DFT results

According to the study of adsorption in HSE06+D4 (starting from r2SCAN's structures), a ZnBeTe2(1 0 2) slab [I-42d, tetragonal] (slab: large) has a HSE06+D4 adsorption energy of hydrogen of 1.66 eV. According to hybrid DFT (HSE06), Cd2TeSe [I-42d] has a calculated direct band gap of 1.46 eV and a bandgap calculated with spin–orbit coupling (SOC) of 1.25 eV. At the hybrid DFT (HSE06) level, CsYZnSe3 [Cmcm, orthorhombic] shows a calculated energy band gap of 3.05 eV. In the lab, CsYZnSe3 (Cmcm) shows a band gap of 2.41 eV (orthorhombic, single crystal, (010) face). According to DFT (r2SCAN), a Co17Ni12(2 1 1) slab [I-43m, cubic] has an E_surf of 2.38 J/m^2.